compound; space group; case; functional; remark; result
RhAg6Au2; Immm; -; r2SCAN; -; "N(E) within ~0.4 eV of EF 0.413 states/eV per atom; energy relative to the composition-weighted average of RhAu8 and RhAg8 in their I4/mmm forms -42.60 meV atom⁻¹"
Ca3LaGe2 (110); Pmc2_1; 12.7 Å thick film; PBEsol; -; N(E) within ~0.2 eV of EF 0.587 states/eV per atom
YRh2B2C; I4/mmm; (100) surface, 9.4 Å film; SevenNet-l3i5 (machine-learned potential); -; γ_surf 1.66 J m-2
Zr6IrCu5; Cmmm; -; r2SCAN; -; atomic volume 17.4 A^3/atom
CaCoNi2Ga4 (11-20); R-3m; 8.0 Å thick film; PBEsol; -; γ_surf 1.33 J m-2
ZrTiZn4Al10; P-1; -; PET-OMAD-S (machine-learned potential); doubtful; compression modulus 78 GPa
Al2SiS; I-42d; Ni replacing Al (Ni_Al), substitution level 1/32; PBEsol; doubtful; calculated largest energy gap near the Fermi level 0.406 eV
NaYPO4F; C2/m; Hf replacing Y (Hf_Y), substitution level 1/4; r2SCAN+D3(BJ); doubtful: differences from other cells or methods may come from unequal k-meshes, smearings or other settings; maximum local spin moment 0.502 μB